Computed values

DFT (r2SCAN) run on ZrV2O4 (space group Imma, no. 74), in the unit cell of TiV2O4 (remark: without LO-TO splitting) finished: highest zone-center phonon = 761 cm-1
r²SCAN+rVV10 run on Mg6NbV2Pb3 (space group C2/m, no. 12) finished: magnetic moment = 0.3 μB/atom
DFT (LDA) run on Ag3CuIn2 (space group Pm, no. 6), strained +2.25% in shear between [001] and [010] finished: density of states within about 0.2 eV of the Fermi level = 0.258 states/eV per atom, energy relative to the unstrained cell = 1.145 meV/atom, shear stress = 0.834 GPa
DFT-PBEsol run on TlGeSbCl6 (space group P312) (remark: without LO-TO splitting) finished: highest zone-center phonon = 241 cm-1
DFT-PBEsol run on LiNiP (space group P4/nmm, no. 129), in the unit cell of RhNiP finished: resistivity from phonons at 300 K (in the basal plane) = 18.31 μΩ cm, resistivity from phonons at 300 K (along c) = 24.86 μΩ cm, electron-phonon coupling constant λ = 0.460, electrons' mean free path at 300 K = 4.380 nm
PET-MAD-S 1.6 (machine-learned potential) run on AuAl (space group P4/nmm, no. 129) finished: volume = 17 Å³/atom
hybrid DFT (HSE06) run on TaSnSi2CGe3 (space group Cm, no. 8) finished: lowest optical phonon at the zone centre (negative if imaginary) = 50.14 cm⁻¹
MACE-MPA-0 (machine-learned potential) run on CaMgSeS (space group Amm2, no. 38), under uniaxial strain of -1.2% in the [010] direction finished: lowest optical phonon at the zone centre (negative if imaginary) = -134.0 cm⁻¹